DFT results

r2SCAN+rVV10 run on Al4Sb3As (No. 215), copper replacing aluminum, an ordered alloy finished: Bader charge of the Cu atom in charge state -2 = 0.05 e
r²SCAN run on zircon-type hafnium silicate, copper replacing hafnium (remark: this charge state isn't settled) finished: Bader charge of the Cu atom in charge state 0 = 1.54 e